DFT results

| Compound | System | Theory | Remark | Change in adsorption energy from the clean surface (positive if weaker) [eV] |
|---|---|---|---|---|
| chemisorbed H atom on acac-modified Ru(0001) (ligand density 2.5 nm⁻²) | 1.59 nm² cell, acac: acetylacetonate | rev-vdW-DF2 | this method missed its lab check on clean surfaces; the clean surface's cell may differ in width | -0.01 |
| MoO$_{2}$Cl$_{2}$ adsorbed on Zn-precovered Mo(110) with 14.3 Zn atoms per nm² | lateral cell area: 1.12 nm² | r2SCAN+rVV10//rev-vdW-DF2 | the same calculation in rev-vdW-DF2 missed its lab check on clean surfaces; it may split as it lands | 3.78 |